DFT results

When InAuZr (space group P-62m) is calculated with DFT-PBEsol, the enthalpy of formation is -0.48 eV/atom.
When Pd4NiCo5Fe2 (space group Cm) is calculated with hybrid DFT (HSE06) (remark: doubtful: it includes the strain energy of another functional's geometry), the enthalpy of formation is -0.21 eV/atom.
When WNbTa2C4 (space group P4mm) is calculated with PET-OMAD-S (machine-learned potential), the enthalpy of formation is -0.45 eV/atom.
We ran BEEF-vdW on Pt2AuSn4 (space group R-3m) (remark: doubtful: it includes the strain energy of another functional's geometry) and found that its enthalpy of formation is -0.34 eV/atom.
We ran r²SCAN+D3(BJ) on GaBNP (space group C2/m) and found that its enthalpy of formation is -0.37 eV/atom.
We ran DFT (r2SCAN) on ordered CaLi4As1.5P0.5 (space group Pm) and found that its enthalpy of formation is -1.00 eV/atom.
When ordered PbS0.4Se0.2Te0.4 (space group C2/m) is calculated with DFT-PBEsol, the enthalpy of formation is -0.46 eV/atom.
When LuY3LaP5 (space group Cm) is calculated with DFT (r2SCAN), the enthalpy of formation is -1.83 eV/atom.
When ordered W3Se0.5S1.5 (space group Amm2) is calculated with PET-OMat-S (machine-learned potential) (remark: doubtful: it includes the strain energy of another functional's geometry), the enthalpy of formation is 0.02 eV/atom.
We ran PET-MAD-S 1.6 (machine-learned potential) on SrCu3 (space group P63/mmc) and found that its enthalpy of formation is -0.07 eV/atom.
We ran DFT (LDA) on Pb5Sn3S2Se4Te2 (space group I4/mmm) (remark: doubtful: it includes the strain energy of another functional's geometry) and found that its enthalpy of formation is -0.41 eV/atom.
When BiYO2I2 (space group P4mm) is calculated with rVV10, the enthalpy of formation is -2.13 eV/atom.
We ran hybrid DFT (HSE06) on ordered Ba0.75Sr0.25Se0.75Te0.25 (space group Immm) and found that its enthalpy of formation is -2.19 eV/atom.
Experiment gives BiPu (Fm-3m) a formation enthalpy of -117 kJ/mol, or -0.60631 eV/atom (298 K). When rock-salt BiPu is calculated with PET-OMat-S (machine-learned potential) (remark: not the ground state), the enthalpy of formation is -0.40 eV/atom.
We ran hybrid DFT (HSE06) on AlAu2Sr2 (space group Fdd2) (remark: doubtful: it includes the strain energy of another functional's geometry) and found that its enthalpy of formation is -0.63 eV/atom.
When AuRhFe2 (space group I4/mmm) is calculated with DFT (r2SCAN), the enthalpy of formation is -0.06 eV/atom.
When K2MoOF5 (space group I4mm) is calculated with DFT-PBEsol, the enthalpy of formation is -2.64 eV/atom.
When Zr3C2O (space group C2/m) is calculated with AM05 (remark: doubtful: it includes the strain energy of another functional's geometry), the enthalpy of formation is -1.62 eV/atom.
We ran DFT (r2SCAN) on SnFeOsZr (space group P-43m) and found that its enthalpy of formation is -0.15 eV/atom.
When Al6CuRu2 (space group C2/m) is calculated with DFT-PBEsol, the enthalpy of formation is -0.46 eV/atom.
We ran DFT-PBEsol on InGaAl3As5 (space group Cm) and found that its enthalpy of formation is -0.36 eV/atom.
When Cu2Sc3 (space group P4/mmm) is calculated with hybrid DFT (HSE06) (remark: doubtful: it includes the strain energy of another functional's geometry), the enthalpy of formation is -0.20 eV/atom.
We ran rVV10 on a two-dimensional crystal of PtSnVS6 (space group Cm) (1L) and found that its enthalpy of formation is -0.49 eV/atom.
We ran DFT (r2SCAN) on Bi2LaSb2 (space group Cmcm) (remark: doubtful: it includes the strain energy of another functional's geometry) and found that its enthalpy of formation is -0.48 eV/atom.